DFT results

Compound & Space group & Functional & Remark & Magnetic moment per atom [Bohr magnetons per atom] \\
\hline
Ti₃AgN & No. 63 & DFT (r2SCAN) & - & 0.00 \\
CaNiCr₂O₆ & No. 15 & DFT-PBE & - & 0.20 \\
Pb₃WO₆ & No. 7 & DFT (r2SCAN) & - & 0.00 \\
Tl₄Mn₃Cl₁₂ & No. 139 & DFT (r2SCAN) & - & 0.00 \\
KF₂ & No. 140 & PBE0 & - & 0.33 \\
YbHfO₃ & No. 62 & hybrid DFT (HSE06) & - & 0.00 \\
Sm₂Zn₆Ge₃ & No. 189 & DFT (r2SCAN) & 4f moments left out & 0.00 \\
Sc₂MnAu₃ & No. 12 & DFT (r2SCAN) & - & 0.00 \\
EuIr4B4 & P42/n & DFT (r2SCAN) & - & 0.00 \\
Pt₆S₅Br₂ & No. 38 & HSE06+D3 & - & 0.00 \\
lithium gallium telluride & No. 33 & r2SCAN+rVV10 & - & 0.00 \\
LiNiFeO3 & Imm2 & r2SCAN+U & - & 0.00 \\
CaPtAl & No. 62 & DFT-PBE & - & 0.00 \\
La₇Pt₈Bi₃ & No. 191 & DFT-PBE & - & 0.00 \\
LuRuCdH₆ & No. 216 & DFT (r2SCAN) & - & 0.00 \\
K₂Co(CO₃)₂ & No. 12 & r2SCAN+rVV10 & - & 0.00 \\
CsBiIn₂O₆ & No. 176 & DFT (r2SCAN) & - & 0.00 \\
K2PtCl6-type rubidium hexachlorotitanate & - & HSEsol & - & 0.00 \\
EuIF & Pnma & r2SCAN+rVV10 & - & 2.33 \\
orthorhombic gallium(III) selenide & - & DFT-PBE & - & 0.00 \\
tungsten oxytetrabromide & No. 79 & DFT-PBE & - & 0.00 \\
SmSbO4 & P2/c & DFT (r2SCAN) & 4f moments left out & 0.00 \\
NaAgCuFeO₄ & No. 156 & r2SCAN+U & - & 0.38 \\
Ta3NbOs4Ga2 & R-3m & DFT (r2SCAN) & - & 0.00 \\